The reaction 1/2 I2(g) → I(surface) on Pt(111) surface carrying 11.2 adsorbed iodine atoms per nm², with no termination before adsorption (surface area of 0.80 nm² per cell) was studied in RPBE//r2SCAN+rVV10 (remark: r2SCAN+rVV10 missed its lab check; a rebuilt layer, which a real surface needn't reach; r2SCAN+rVV10's magnetism here may be an artefact), where its average reaction energy from zero to this coverage equals -0.40 eV and its mean ΔE$_{rxn}$ from 7.5 nm⁻² up to this coverage equals 0.09 eV.

A substitutional N impurity at the Te site in α-GeTe was studied in DD-RSH-CAM, where its d$_{NN}$(N–Ge) at q = -1 equals 1.92 Å and its distance of the N atom from the lattice site, charge -1 equals 0.84 Å.

Within r2SCAN ΔSCF on r2SCAN+rVV10 geometries, a C atom (bonded to 2 H and 2 C; one of 2 alike) of intact adsorbed (benzene)(1,3-cyclohexadiene)ruthenium on bare (110) face of RuAl (surface concentration Γ = 1.00 nm⁻²) (remark: its lab check passed, but had no case like this; partly dissociated, with a bond stretched by over 18%; at best metastable, as a reacted form is lower; the hole is probably overscreened in this small cell; a charge-transfer final state, so the main line may lie higher) is found to have a C 1s core-electron binding energy (CEBE) from E$_F$ on a scale anchored to one measured line of 285.46 eV.

Within HSE06 on r2SCAN geometries, an O atom (neighbours Ga at 1.84 Å (which has 4 O), Ga at 1.86 Å (4 O), Zn at 1.99 Å (4 O); 2.53 Å from the defect) at an O vacancy holding one H (charge -1; as H on metal; the missing O was bonded to 3 Ga and 1 Zn; nearest metals Ga at 2.0 Å, Ga at 2.2 Å, Ga at 2.4 Å, Zn at 2.4 Å and Ga at 3.0 Å) in amorphous indium gallium zinc oxide with an atomic ratio of In:Ga:Zn = 1:3:2 (remark: such values missed their lab check; a learned potential made the glass; it may ionize in a larger cell; metals trap two of the electrons, and in HSE06 such forms are almost never as stable as charge +1; includes a lasting rearrangement of the glass) is found to have a ¹⁷O quadrupole coupling C_Q (eQV_zz/h) of 5.54 MHz and a η (EFG) of 0.40.

Within DFT (r2SCAN), interstitial Cl in amorphous In-Ga-Zn oxide (In:Ga:Zn = 3:2:1) (at a site where it rests at charge -1 as a chloride ion, with Cl bonded to In at 2.66 Å, In at 2.75 Å, Fermi level at the conduction band minimum, against ½Cl2) (remark: a learned potential made the glass; not checked against measurements; one site in one model; includes a lasting rearrangement of the glass) is found to have a formation energy in charge state -1 of -0.04 eV.

the reaction TaCl5(g) + 9/2 SiH4(g) → TaSi2(s) + 5/2 SiCl2(g) + 9 H2(g) was studied in ωB97M(2) with measured sublimation enthalpies and rev-vdW-DF2's formation energy of the solid (remark: the same calculation in ωB97M-V missed its lab check), where its heat of reaction at 298 K (ΔH) equals 1.80 eV.

a free-standing (101) film of 8 cation layers cut from tetragonal (P42/nmc) Hf0.5Zr0.5O2 (indexed on a 3.6 × 3.6 × 5.2 Å cell, Hf and Zr in alternate planes, in-plane lattice relaxed, with areas as cut, bare) was studied in one-shot HSE06 on r2SCAN+rVV10 orbitals and geometries (remark: not checked against measurements), where its E$_{surf}$ (mean of both faces) equals 1.1 J/m^2, its energy above the bulk monoclinic (P21/c) polymorph equals 313.0 meV per cation and its ΔE$_{bulk}$ of the parent phase relative to the m-phase (P21/c) equals 125.9 meV per cation.

Within PBEsol ΔSCF on r2SCAN+rVV10 geometries, a C atom (bonded to O and 2 C; one of 2 alike) of intact adsorbed acetylacetone (enol) on amorphous Al2O3 with 7.2 OH per nm² (coverage 0.90 per nm²) (remark: one small patch, and a learned potential made the glass; the surface is metastable, as it has a lower form; less sure, as electrons probably drifted into a level that the hole pulls down) is found to have an E$_B$(C 1s) (adsorbate-free surface E$_{vac}$ = 0, calibrated to one experimental line) of 292.92 eV.

Within RPBE on r2SCAN+rVV10 geometries, Sn single atom on free-standing 1L 1T-PtSe$_2$ with one V_Pt (remark: the same calculation in r2SCAN+rVV10 missed its lab check; may not be converged; the atom pulls one of the sheet's from its place) is found to have a saddle-point energy for passing through, measured from the free-atom limit of -1.65 eV and a transition-state energy for passing through the sheet, relative to an adatom on the pristine sheet of -0.58 eV.

Within ωB97M-V//ωB97X-D3(BJ), the gas-phase dissociative electron attachment e⁻ + RuClBr → RuBr + Cl⁻ (remark: not checked against measurements) is found to have a thermochemical threshold E$_{th}$(0 K) of 0.14 eV.

Within rev-vdW-DF2//r2SCAN+rVV10, HfCl4 adsorbed on a full inhibitor layer of butanoic acid (bound by nPrCOOH + NH2* → C4H7O2* + NH3; 4.3 per nm²), less one molecule per cell, on a-Si$_3$N$_4$ with 4.3 NH$_2$/nm² and 4.3 NH/nm² (A = 1.16 nm² per cell) (remark: not checked against measurements; one patch of a glass that a learned potential made; the slab has a lower form) is found to have an adsorption energy of the intact molecule, negative when bound of -1.22 eV.

Within r2SCAN+rVV10, FE-phase HfO$_2$ (Pca21) with [Y] = 12.5% of cation sites, compensating [V_O] = 3.12% of O sites and the dopants filling consecutive cation c-planes one by one (Hf$_{28}$Y$_4$O$_{62}$ supercell, cell shape and volume relaxed to zero stress) (remark: a more distorted form of the stress-free polar phase is lower) is found to have an effective number of nearest neighbors of Y of 6.3, an average bond length l$_{av}$ of Y of 2.260 Å, an effective number of nearest neighbors of Hf of 6.6, an average bond length l$_{av}$ of Hf of 2.129 Å, an effective number of nearest neighbors of O of 3.4 and an average bond length l$_{av}$ of O of 2.140 Å.

a slab model of the tetragonal HfO$_2$ (001) surface (P42/nmc, free-standing, 8 cation layers) (Miller indices refer to a 3.6 × 3.6 × 5.2 Å cell, 2 O per 25 Å² cell on each surface replaced by 2 F each) was studied in PBEsol on r2SCAN+rVV10 geometries (remark: not checked against measurements; the film left that phase as it relaxed, and what it became depends on the search), where its surface excess energy per unit area, averaged over the top and bottom surfaces and referenced to the crystal and free HF and H$_2$O at 0 K equals -1.179 J/m^2, its E − E$_{ref}$ (ref.: bulk monoclinic P21/c with isolated HF and H$_2$O at 0 K) equals -99.0 meV per cation, its energy of the exchange reaction between the bare film and HF, evolving H$_2$O, per O replaced by 2 F (negative if exothermic) equals -2.083 eV and its abs(E$_{vac}$(top face) − E$_{vac}$(bottom face)) equals 0.00 eV.

Within hybrid DFT (HSE06), polar orthorhombic (Pca21) HfO2 with Ti on 9.38% of the cation sites (stress-free, one quasi-random Hf29Ti3O64 cell) (remark: not checked against measurements) is found to have an isotropic aggregate bulk modulus, (K$_V$ + K$_R$)/2 of 176 GPa and a G$_H$ of 104 GPa.

Within r2SCAN+rVV10//rev-vdW-DF2, Al(C$_2$H$_5$)$_2$Cl adsorbed on the Al/Ir-terminated IrAl(110) surface (remark: the same calculation in rev-vdW-DF2 missed its lab check on binding energies) is found to have a harmonic-oscillator adsorption free energy at 10 Pa, 200 °C of -0.92 eV, a harmonic-oscillator adsorption free energy at 10 Pa, 300 °C of -0.62 eV and a harmonic-oscillator adsorption free energy at 10 Pa, 400 °C of -0.32 eV.

A Cl atom (bonded to W, and to Ru of the surface; one of 2 alike) of intact adsorbed WCl5 on pristine Ru(0001) (surface concentration Γ = 0.99 nm⁻²) was studied in r2SCAN+rVV10 (remark: at best metastable, as a reacted form is lower), where its bond distance R(Cl–W) equals 2.38 Å, its adsorbate–surface Cl–Ru bond length equals 2.40 Å and its vertical distance above the highest heavy atom of the adsorbate-free surface equals 2.5 Å.

Within r2SCAN-D4//ωB97X-D3(BJ), the gas-phase dissociative ionization e⁻ + Si(O)MeF → SiMeF + O⁺ + 2 e⁻ (remark: not checked against measurements) is found to have a thermochemical threshold E$_{th}$(0 K) of 20.08 eV.

Within scalar-relativistic r2SCAN, a free pair of neutral iron atoms (Φ = V/V$_C$, with V$_C$ the bare-nucleus Coulomb repulsion, lowest electronic state found) (remark: not checked against measurements) is found to have a screening function φ(1.2 Å) of 0.00209, a screening function φ(1.3 Å) of 0.00127, a screening function φ(1.4 Å) of 0.000699, a screening function φ(1.5 Å) of 0.000333, a screening function φ(1.6 Å) of 0.000122 and a screening function φ(1.8 Å) of -0.000183.

Within HISS, H interstitial in amorphous Ga-Zn-O (Ga:Zn = 2:1) (independent structural model 7 with 168 atoms) (remark: a learned potential made the glass; the activation energy is too high, to judge by measurements) is found to have a long-range migration enthalpy E$_m$ from the ground-state site, q = +1 of 1.44 eV.

Within PBE0-D3(BJ), the gas-phase reaction Ta(CF3)F4 → TaF4 + CF3 is found to have a bond dissociation enthalpy at 298 K of 238.3 kJ mol⁻¹ and a reaction entropy ΔS$_r$ (298 K, 1 bar) of 174 J/(mol K).

Within a collision-limit estimate on PBE0-D3(BJ), the gas-phase reaction Mo(CO)5(N2) → Mo(CO)5 + N2 (remark: not checked against measurements) is found to have a log10 of an upper bound on the high-pressure rate constant in s⁻¹ at 200 °C of 7.9, a log10 of an upper bound on the high-pressure rate constant in s⁻¹ at 300 °C of 9.6 and a log10 of an upper bound on the high-pressure rate constant in s⁻¹ at 400 °C of 10.8.

an interstitial metal impurity, In, in hydrogenated amorphous Si with 10 at.% H (charge state q = +3, electron chemical potential at midgap, average over the cells' most stable sites) was studied in PBEsol on r2SCAN geometries (remark: not checked against measurements; a learned potential made the glass; charge or spin leaves the guest in some cells), where its E$_{sol}$ (ref. bulk In) equals 1.40 eV and its E$_{sol}$ (ref. free In atom) equals -1.33 eV.

interstitial H in amorphous InGaZnO4 of low density (5.24 g/cm³) (168-atom sample no. 8) was studied in r2SCAN + transition-state theory (remark: a learned potential made the glass; not checked against measurements), where its proton diffusivity relative to that of the deuteron at 100 °C equals 3.1, its proton diffusivity relative to that of the deuteron at 200 °C equals 2.5, its proton diffusivity relative to that of the deuteron at 300 °C equals 2.1 and its proton diffusivity relative to that of the deuteron at 400 °C equals 1.9.

Within DFT (r2SCAN), Ru-site Cu in amorphous Ru$_{37}$Ta$_{37}$N$_{26}$ (mean value over the sites sampled) (remark: not checked against measurements; a learned potential made the glass; only 1 site gave a value; sites were chosen for an easy hop of the host's atom) is found to have a binding energy with an adjacent ruthenium vacancy, positive when binding is favorable of 0.25 eV and a difference in vacancy-mediated diffusion activation energy from Ru self-diffusion, taken as barrier difference less vacancy binding energy of -1.20 eV.